First-principles data

monoclinic Al$_{5}$AsP$_{2}$Sb$_{2}$ [No. 8] | hybrid DFT (HSE06) | ΔE vs. Imm2 order: -10.07 meV per atom
orthorhombic CO$_{2}$ [No. 64], at 4 GPa | SCAN0 | calculated direct band gap: 10.59 eV